As1 Hf2 Ti2 [P-3m1, No. 164]
functional: DFT-HSE06
bulk modulus: 112 GPa

O2 Rb1 Rh1 [R-3m, No. 166]
functional: DFT-PBEsol
bulk modulus: 128 GPa

Bi1 O8 Sb3 [C2, No. 5]
functional: DFT-PBEsol
bulk modulus: 93 GPa

Cd1 Hg1 S1 Se1 [P6_3mc, No. 186]
functional: DFT-PBEsol
bulk modulus: 55 GPa